formula & case & method & remark & ΔBE(Ru 3d5/2) vs. the substrate peak [eV] & Ru 3d5/2 BE shift from the substrate line (initial-state part only) [eV] & final-state term of ΔE$_B$(Ru 3d5/2) relative to the substrate peak [eV] \\
\hline
bare RuAl(110) & surface Ru atom (bonded to 6 Al and 4 Ru, and to N of the adsorbate; 0.1 Å above the adsorbate-free surface's top heavy atom; one of 2 alike) beside adsorbed atomic N, coverage 1.00 per nm² & r2SCAN ΔSCF on r2SCAN+rVV10 geometries & its lab check passed, but had no case like this & 0.73 & 0.78 & -0.05 \\